a 4-layer stack of WS2 in AbA CaC AbA BcB stacking, sites lettered from the bottom, anions in capitals
functional: optB86b-vdW
remark: not checked against measurements
mean electrostatic potential at layer 2's atoms minus layer 1's (from the bottom): 63.9 mV
mean electrostatic potential at layer 3's atoms minus layer 2's (from the bottom): -57.4 mV
mean electrostatic potential at layer 4's atoms minus layer 3's (from the bottom): -64.4 mV

5-layer stack of BN in Ab Ca Bc Cb Bc stacking, site letters run upward through the stack, cations lowercase and anions uppercase
functional: rev-vdW-DF2
remark: not checked against measurements
mean electrostatic potential at layer 2's atoms minus layer 1's (from the bottom): -108.2 mV
mean electrostatic potential at layer 3's atoms minus layer 2's (from the bottom): -137.0 mV
mean electrostatic potential at layer 4's atoms minus layer 3's (from the bottom): -3.7 mV
mean electrostatic potential at layer 5's atoms minus layer 4's (from the bottom): -28.7 mV

a 5-layer stack of WSe2 in AbA CaC AcA CaC AcA stacking, sites lettered from the bottom, anions in capitals
functional: rev-vdW-DF2 with spin-orbit coupling
remark: not checked against measurements
mean electrostatic potential at layer 2's atoms minus layer 1's (from the bottom): 60.0 mV
mean electrostatic potential at layer 3's atoms minus layer 2's (from the bottom): 0.6 mV
mean electrostatic potential at layer 4's atoms minus layer 3's (from the bottom): -0.1 mV
mean electrostatic potential at layer 5's atoms minus layer 4's (from the bottom): -9.3 mV

multilayer MoS2 (layers: 5, stacking: AbA BaB AcA CbC BcB), site letters run upward through the stack, cations lowercase and anions uppercase
functional: optB86b-vdW
remark: not checked against measurements
mean electrostatic potential at layer 2's atoms minus layer 1's (from the bottom): 7.9 mV
mean electrostatic potential at layer 3's atoms minus layer 2's (from the bottom): -57.8 mV
mean electrostatic potential at layer 4's atoms minus layer 3's (from the bottom): -59.3 mV
mean electrostatic potential at layer 5's atoms minus layer 4's (from the bottom): -9.1 mV

4-layer stack of H-MoTe2 in AbA BcB CaC AbA stacking, site letters run upward through the stack, cations lowercase and anions uppercase
functional: rev-vdW-DF2 with spin-orbit coupling
remark: not checked against measurements
mean electrostatic potential at layer 2's atoms minus layer 1's (from the bottom): -49.5 mV
mean electrostatic potential at layer 3's atoms minus layer 2's (from the bottom): -59.6 mV
mean electrostatic potential at layer 4's atoms minus layer 3's (from the bottom): -65.7 mV